Calculated properties

DFT (PBEsol) predicts that In₂PAs (space group P4̄m2) (under biaxial strain of -1.2% in the (001) plane) has a relative change in the (001) interplanar spacing of 1.327 %.
DFT (PBE) predicts that tetragonal PTO (space group P4mm) (under biaxial strain of -0.5% in the (001) plane) has a relative change in the (001) interplanar spacing of 1.021 %.
DFT (PBE) gives ZnHgBa₂O₄ (space group P4/mmm) (under biaxial strain of +1% in the (001) plane) a relative change in the (001) interplanar spacing of -0.659 %.
PBE+D3(BJ) gives Sb₄SeTe₅ (space group R3̄m) (under biaxial strain of -2.25% in the (001) plane) a relative change in the (001) interplanar spacing of 2.358 %.
DFT (PBEsol) gives tetragonal rutile stannic oxide (under biaxial strain of +0.8% in the (001) plane) a relative change in the (001) interplanar spacing of -0.549 %.
DFT (PBEsol) predicts that Cr2Tl (space group I4/mmm) (-3% biaxial strain in the (001) plane) has a relative change in the (001) interplanar spacing of 5.413 %.
DFT (PBE) gives Ni₆FeMn (space group P4/mmm) (under biaxial strain of -1.2% in the (001) plane) a relative change in the (001) interplanar spacing of 1.301 %.
DFT (PBE) predicts that TiZrBa₂O₆ (space group P4/mmm) (under biaxial strain of +1% in the (001) plane) has a relative change in the (001) interplanar spacing of -0.616 %.